Simulation summary

Calculations on ordered Cd0.6Mg0.4Se0.8Te0.2 (space group No. 160) with HISS+SOC yield an electron effective mass of 0.17 m_e.
With TM, we obtain for ZnSnSCl2 (space group No. 63) a theoretical smallest direct gap of 2.580 eV.
With GGA-PBEsol, we obtain for Gd3Co2Zn (space group No. 123) (remark: doubtful; without LO-TO splitting) a highest-frequency Γ mode without LO–TO splitting of 153 cm⁻¹.
With MACE-MPA-0 (machine-learned potential), we obtain for Sc2Ag5 (space group I4/mmm) a C44 of 44.39 GPa and a Poisson's ratio (Hill) of 0.352.